Calculated properties

Calculations on a Br atom (bonded to Si of the surface) of reacted HBr (split into Br (on Si) and H (on N)) on bare (10-10) β-Si3N4 (coverage 0.76 per nm²) with r2SCAN on r2SCAN+rVV10 geometries (remark: other products may be lower) yield a ground-state Bader charge of Br of -0.71 e, a Br Bader charge (core-hole state, incl. hole charge) of 0.07 e and a number of electrons gained by the adsorbate on core-hole formation from Bader analysis, which overestimates the charge transfer of 0.22.

Calculations on a nearest-neighbor Va_{O}–Nb_{Hf} pair in m-hafnium(IV) oxide (charge -1, spin 1, on the O site with 4 Hf at a mean 2.20 Å, about C1 symmetry, nucleus: O with 3 Hf at 2.04 to 2.13 Å, 3.52 Å from the atom with the most spin) with DD-PBE0 on HSE06 geometries (remark: the sign means little, as η is near 1) yield a nuclear quadrupole coupling constant of ¹⁷O of 0.78 MHz.

With HSE06 hybrid DFT, we obtain for a nearest-neighbor H_{i}–Va_{Zn} pair in zinc-blende ZnTe (in its lowest form at each charge) (remark: not checked against measurements) a relaxation volume in charge state 0 of -4.9 Å^3, a minimum dE_f/dε over defect orientations for biaxial tensile strain in the (001) plane, charge state 0 of -9 meV/%, an upper bound over defect orientations of the formation energy change per unit tensile biaxial strain in the (001) plane, defect charge 0 of 25 meV/%, a strain sensitivity of the defect formation energy under [110] uniaxial tensile stress, signed minimum over orientations (q = 0) of -15 meV/% and a rate of change of the formation energy with uniaxial-stress tensile strain along [110], q = 0, highest value over orientations of 25 meV/%.

Calculations on a nearest-neighbor La_{Al}–C_{Al} pair in corundum (aluminum(III) oxide) (charge 0, spin 1/2, about C1 symmetry, nucleus: O with 1 C at 1.34 Å and 2 Al at 1.90 to 2.05 Å, 1.34 Å from the atom with the most spin) with HSE06 hybrid DFT yield a ¹⁷O isotropic hyperfine coupling constant of -36.2 MHz, an axial component of the ¹⁷O hyperfine tensor, (A∥ − A_iso)/2 of -13.5 MHz, a nuclear quadrupole coupling constant of ¹⁷O of -8.07 MHz, an asymmetry of the EFG tensor of 0.60, a Voronoi atomic spin population ρ of 0.069 electrons and an atomic s spin population ρs (PAW sphere) of 0.004 electrons.

Calculations on an O atom (bonded to 1 In and 3 Zn; 1.90 Å from the defect) at interstitial H (charge +1; as a hydroxyl; nearest metals Zn at 2.4 Å, Zn at 2.5 Å, In at 2.6 Å, Zn at 2.6 Å and Zn at 3.0 Å) in amorphous In-Zn oxide (In:Zn = 2:1) with r2SCAN meta-GGA (remark: such values missed their lab check; a learned potential made the glass) yield a ¹⁷O C_Q of 2.17 MHz and an asymmetry ηQ of the quadrupole coupling tensor of 0.82.

Calculations on an O atom (bonded to 2 In and 1 Ga; to 2 In and 2 Ga without the defect; 2.98 Å from the defect) at an O vacancy holding one H (charge +1; as H on metal; the missing O was bonded to 1 In, 1 Ga and 2 Zn; nearest metals Ga at 1.9 Å, Zn at 2.3 Å, In at 2.5 Å, Zn at 2.6 Å and Ga at 3.2 Å) in amorphous multicomponent oxide with In, Ga and Zn cations in a mole ratio of 3:2:1 with r2SCAN meta-GGA (remark: such values missed their lab check; a learned potential made the glass; includes a lasting rearrangement of the glass) yield a ¹⁷O C_Q of 5.16 MHz and an asymmetry ηQ of the quadrupole coupling tensor of 0.84.

With ωB97M-V//ωB97X-D3(BJ), we obtain for the gas-phase dissociative electron attachment e⁻ + AsMe2(NEtMe) → AsMe2⁻ + NEtMe (remark: not checked against measurements) a thermochemical onset at 0 K of 1.74 eV.

With DD-r2SCAN, we obtain for the point defect Pd_{Zr} in monoclinic zirconium(IV) oxide [P2_1/c, #14] (net spin 1 μB at charge -3 and 0 μB at charge -4) (remark: it has rearranged away from the named sites; a lower electronic state was found; one vibration describes it poorly; such barriers missed their lab check, and real ones can be far lower) a classical barrier for electron capture at charge state -3 (configuration-coordinate diagram) of 0.55 eV and a nonradiative electron capture barrier in the Marcus approximation, charge state -3 before capture of 0.12 eV.

With r2SCAN on HSE06 geometries, we obtain for Ag on Zn's site next to Si on Zn's site in wurtzite ZnO [P63mc] (charge +2, spin 1/2, about C1 symmetry, nucleus: Zn with 4 O at 1.96 to 1.98 Å, 3.1 Å from the atom with the most spin) a Voronoi atomic spin population ρ of 0.014 electrons.

With harmonic transition-state theory on r2SCAN+rVV10//rev-vdW-DF2, we obtain for the reaction SiH3N(CH3)2* → SiH2N(CH3)2* + H* on Si-terminated MnP-type RhSi(011) (axes b < a < c) precovered with 3.8 PF3 per nm² (1.58 nm² cell) (remark: the same calculation in rev-vdW-DF2 missed its lab check on clean surfaces' barriers; the layer rearranges into a higher form than its reference, and a lower one may exist; may be too fast, as any rise to the separated fragments isn't counted) a log10 of the reactive uptake coefficient at 300 °C, excluding site blocking by the layer of 0.0.

With RPBE//r2SCAN+rVV10, we obtain for the etch step *MoF5 + *F → MoF6(g) (the Mo is an adatom, and takes F from the terrace) on Mo(110) at a terrace loading of 8.0 F/nm² (1.12 nm² cell) (remark: not checked against measurements; a higher saddle may lie on the way; a lower path may exist; the saddle may be that of another motion) a ΔE‡ of 1.42 eV and an overall barrier height with desorption, max(Ej − Ei) for state j after state i of 2.16 eV.

Calculations on W dissolved in orthorhombic titanium disilicide [Cmcm, #63] (rich limits set by the pure elements or spontaneous vacancies, ignoring other compounds) with r2SCAN meta-GGA (remark: this method missed its lab check; this route is in doubt) yield a Q (V_Ti mechanism, equilibrium, Ti-rich, from the most stable site) of 8.47 eV and an equilibrium Ea for Ti-vacancy-assisted diffusion from the ground-state site, Si-rich of 6.46 eV.

With harmonic transition-state theory on optB88-vdW//rev-vdW-DF2, we obtain for the reaction Ru(EtCp)2* → Ru(cyclo[C(CH2CH2)CHCHCHCH])(EtCp)* + H* on Al/Ru-terminated RuAl(110) (remark: the same calculation in rev-vdW-DF2 missed its lab check on barriers; an adsorbate's ring lies on the surface, and has nearly left its metal) a log10 of the reverse rate coefficient in s⁻¹ per surface site at 300 °C, for unit coverages of the reacting species of -4.2.

With r2SCAN meta-GGA, we obtain for the point defect Mo_{Zr} in orthorhombic zirconium disilicide [Cmcm, #63] (rich limits set by the pure elements or spontaneous vacancies, ignoring other compounds) (remark: not checked against measurements) a heat of solution of bulk molybdenum at the Zr-rich limit of 1.93 eV and a heat of solution of bulk molybdenum at the Si-rich limit of 0.35 eV.

Calculations on the band of the antisymmetric Ir-C stretch of CH bonded to two C and Ir (mixed with the skeletal bend at CH bonded to two C and Ir; rock of CH2 bonded to two C; the higher in wavenumber of 2 such; 2 modes per cell) at the reacting site after the step O-H* + Ir(EtCp)(cod) → O-Ir(cod)* + EtCpH (cod = 1,5-cyclooctadiene) on Q³ α-cristobalite SiO2(101) surface (4.9 SiOH nm⁻²) (1.6 nm² cell) with r2SCAN+rVV10 (remark: not checked against measurements; the product may have lower forms) yield a per-cell infrared absorption intensity for light polarized normal to the surface of 0.5 km/mol.

With ωB97X-D3(BJ), we obtain for the product complex for the gas-phase protonolysis reaction Rh(CH2CHCH2)(CO)2 + HBr → RhBr(CO)2 + CH3CHCH2 (singlet) a d(Rh–C) for the bond broken by the reaction of 2.28 angstrom, a MBO of the Rh–C bond that breaks in the reaction of 0.84, a d(H–Br) for the bond broken by the reaction of 4.67 angstrom, a MBO of the H–Br bond that breaks in the reaction of 0.00, a Rh–Br distance (bond formed in the reaction) of 2.45 angstrom and a Rh-Br Mayer bond order (bond formed by the reaction) of 0.73.

With transition-state theory with Eckart tunneling on CCSD(T)//ωB97X-D3(BJ), we obtain for the bimolecular gas-phase abstraction step GeH3 + SiCl(CH3)3 → GeH3Cl + Si(CH3)3 (remark: this method's rates of abstraction were about tenfold off measurements; its basis overbinds saddles with such heavy atoms, so the barrier is probably too low) a log10 of the bimolecular rate constant in cm³/(molecule·s) at 100 °C (high-pressure limit) of -30.6, a log10 of the bimolecular rate constant in cm³/(molecule·s) at 200 °C (high-pressure limit) of -27.0, a log10 of the bimolecular rate constant in cm³/(molecule·s) at 300 °C (high-pressure limit) of -24.6 and a log10 of the bimolecular rate constant in cm³/(molecule·s) at 400 °C (high-pressure limit) of -22.9.

Calculations on an O atom (bonded to 3 In and 1 Ga; 3.86 Å from the defect) at an O vacancy (charge 0; the missing O was bonded to 1 In and 2 Zn; nearest metals Zn at 1.7 Å, Zn at 1.8 Å, In at 1.8 Å, In at 3.2 Å and Ga at 3.5 Å) in amorphous multicomponent oxide with In, Ga and Zn cations in a mole ratio of 3:1:2 with HSE06 on r2SCAN geometries (remark: such values missed their lab check; a learned potential made the glass) yield a ¹⁷O C_Q of -2.60 MHz.

Calculations on B on Ga's site at the perfect screw dislocation in GaAs [F-43m] (Burgers vector 1/2⟨110⟩, line along ⟨110⟩, core structure: glide set, reconstructed with a double period, one defect per 16.0 Å of line) with r2SCAN meta-GGA (remark: this method missed its lab check in Si) yield a defect–dislocation binding energy at EF = EV + 0.14 eV, positive for attraction of 0.13 eV and a defect–dislocation binding energy at EF = EV + 0.79 eV, positive for attraction of 0.20 eV.

With G0W0@ωB97X-D3(BJ)//ωB97X-D3(BJ), we obtain for gaseous InCl(NH3) (name: amminechloroindium) (remark: not checked against measurements) an EB of occupied level 2 (numbered from the HOMO, degenerate levels grouped) of 10.3 eV, an EB of occupied level 3 (numbered from the HOMO, degenerate levels grouped) of 11.4 eV, an EB of occupied level 4 (numbered from the HOMO, degenerate levels grouped) of 13.2 eV, an EB of occupied level 5 (numbered from the HOMO, degenerate levels grouped) of 17.5 eV, an EB of occupied level 6 (numbered from the HOMO, degenerate levels grouped) of 22.9 eV and an EB of occupied level 7 (numbered from the HOMO, degenerate levels grouped) of 23.9 eV.

Calculations on a nearest-neighbor Ti_{Ga}–F_{O} pair in beta-gallium sesquioxide (charge +1, spin 1/2, on the O site with 3 Ga at a mean 1.91 Å and the Ga site with 6 O at a mean 2.00 Å, about C1 symmetry) with DD-PBE0 on HSE06 geometries yield a net spin magnetization summed over all F sites of 0.02 electrons, a net spin magnetization summed over all Ga sites of 0.02 electrons, a net spin magnetization summed over all O sites of 0.06 electrons and a net spin magnetization summed over all Ti sites of 0.91 electrons.

With LAK on r2SCAN geometries, we obtain for an O atom (bonded to 1 Ga and 3 Zn; to 1 Ga and 2 Zn without the defect; 3.73 Å from the defect) at interstitial H (charge +1; as a hydroxyl; nearest metals Zn at 2.4 Å, Zn at 2.4 Å, Zn at 2.4 Å, Ga at 2.6 Å and Zn at 2.8 Å) in amorphous gallium zinc oxide with an atomic Ga:Zn ratio of 1:2 (remark: such values missed their lab check; a learned potential made the glass; includes a lasting rearrangement of the glass) a ¹⁷O C_Q of -2.22 MHz.

Calculations on benzene adsorbed on Si(111), with one H on each top Si atom (coverage 0.87 per nm², intact) with ωB97M-V//r2SCAN+rVV10 (remark: not checked against measurements) yield an adsorbate binding energy Eb (more negative = stronger binding) of -0.40 eV.

With rev-vdW-DF2//r2SCAN+rVV10, we obtain for the reaction Cl(g) → Cl(surface) on clean GaN(10-10) surface after uptake of 12.2 Cl atoms/nm² (0.99 nm² cell) (remark: not checked against measurements; a rebuilt layer, which a real surface needn't reach) an integral reaction energy at this coverage, averaged from zero coverage of -2.74 eV.

With r2SCAN+rVV10, we obtain for antipolar orthorhombic Pbca ZrO2 with a barium cation fraction of 6.25% and a compensating oxygen-vacancy concentration of 3.12% of O sites (clamped to the polar phase's (001) plane at 0% biaxial strain, in its own lowest orientation, one quasi-random Zr30Ba2O62 cell) a V per cation of 34.54 Å^3 and an in-plane film stress, averaged over the two in-plane directions (tensile > 0) of 1.3 GPa.

Calculations on gaseous MeNO2 (name: nitromethane) with G0W0@ωB97X-D3(BJ)//ωB97X-D3(BJ) (remark: not checked against measurements) yield an EB of occupied level 8 (numbered from the HOMO, degenerate levels grouped) of 21.0 eV, an EB of occupied level 9 (numbered from the HOMO, degenerate levels grouped) of 26.3 eV, an EB of occupied level 10 (numbered from the HOMO, degenerate levels grouped) of 32.5 eV and an EB of occupied level 11 (numbered from the HOMO, degenerate levels grouped) of 37.9 eV.

With DFT (PBEsol), we obtain for 4-atom tin cluster on the (111) surface of rhodium (lowest form found, unreacted with the surface) (remark: the same calculation in r2SCAN+rVV10 missed its lab check; the program warned about an electronic state) an Eb/n relative to isolated gas-phase atoms (positive = bound) of 5.11 eV.

With rev-vdW-DF2 on r2SCAN+rVV10 geometries, we obtain for one Y atom on free-standing monolayer 1H-MoTe2 with O in place of one Te of the upper face (remark: the same calculation in r2SCAN+rVV10 missed its lab check) an energy at the top of the pass-through barrier, relative to the atom far from the sheet of -1.30 eV and an energy at the top of the pass-through path measured from the adatom state on the pristine monolayer of 0.58 eV.

With r2SCAN meta-GGA, we obtain for a nearest-neighbor Va_{Ag}–H_{i} pair in cubic metallic silver [Fm-3m, #225] an Ω_rel (supercell size: 216 sites) of -3.2 Å^3, a separation between the defect atom and its nearest Ag neighbour of 2.05 angstrom, a distance from the H defect atom to the center of the vacant site of 2.03 angstrom and a Bader charge of the H defect atom of -0.21 e.

Calculations on randomly placed interstitial O atoms in Ni3Al [Pm-3m] (12.0 per 100 lattice sites, begun with parallel moments) with DFT (PBEsol) yield an RMS atomic displacement from lattice sites of 0.16 angstrom, a maximum principal strain relative to the perfect crystal at equal volume, in any cell, ±2 percentage points of 0.7 %, a mean number of aluminum neighbours around an interstitial of 2 and a mean number of nickel neighbours around an interstitial of 4.

Calculations on a Zn atom (bonded to 4 O; 3.88 Å from the defect) at an O vacancy (charge 0; the missing O was bonded to 1 Ga and 2 Zn; nearest metals Zn at 1.6 Å, Zn at 1.6 Å, Ga at 2.4 Å, Zn at 2.7 Å and Zn at 2.8 Å) in amorphous Ga-Zn oxide (Ga:Zn = 1:5) with r2SCAN meta-GGA (remark: such values missed their lab check; a learned potential made the glass) yield a ⁶⁷Zn C_Q of -12.9 MHz and an asymmetry ηQ of the quadrupole coupling tensor of 0.66.

Calculations on a Ga atom (bonded to 5 O; 3.72 Å from the defect) at an O vacancy (charge 0; the missing O was bonded to 2 In and 2 Ga; nearest metals Ga at 1.5 Å, In at 1.8 Å, In at 2.2 Å, Ga at 2.5 Å and Ga at 3.7 Å) in amorphous indium gallium oxide with an atomic In:Ga ratio of 1:2 with HSE06 on r2SCAN geometries (remark: such values missed their lab check; a learned potential made the glass) yield a gallium-71 quadrupolar coupling C_Q of -15.2 MHz.